First-principles data

V_O in low-density a-InGaZnO4 (5.24 g/cm³), 168-atom sample no. 8 by HISS (remark: a learned potential made the glass; not checked against measurements) -> effective long-range hopping barrier with the deepest site as energy zero, charge +2 1.83 eV